| formula | space group | theory | lattice constant a [Å] | lattice constant b [Å] | lattice constant c [Å] | density [g/cm³] | mean distance to the nearest neighbour [Å] | shortest distance from Te to its first shell of neighbours [Å] |
|---|---|---|---|---|---|---|---|---|
| Zr2N2Te | Immm | HSE06 hybrid DFT | 3.730 | 4.099 | 12.72 | 5.774 | 2.312 | 2.983 |